Calculated properties

r2SCAN gives a Si vacancy near the interface of SiO2 on relaxed Si0.75Ge0.25(001) (3.8 Å into the Si0.75Ge0.25 from interface 1, at a site bonded to 1 Ge + 3 Si) (remark: one site in one model; shallow levels aren't counted; includes a wider rearrangement of the stack; the defect moves or rebonds away from this site) a stable charge across the gap of Si0.75Ge0.25 of 0.00 e.